Simulation summary

amorphous indium gallium zinc oxide with an atomic ratio of In:Ga:Zn = 1:4:1, In atom (bonded to 6 O; 3.99 Å from the defect) at interstitial H (charge -1; as a hydroxyl; nearest metals Ga at 2.4 Å, Ga at 2.5 Å, In at 2.5 Å, Ga at 3.3 Å and Ga at 3.5 Å) by HSE06 on r²SCAN geometries (remark: such values missed their lab check, which had only other elements; a learned potential made the glass; the structure isn't a minimum in HSE06; metals trap two of the electrons, and in HSE06 such forms are almost never as stable as charge +1; includes a lasting rearrangement of the glass; the sign means little, as η is near 1) -> ¹¹⁵In quadrupolar coupling constant C_Q 112 MHz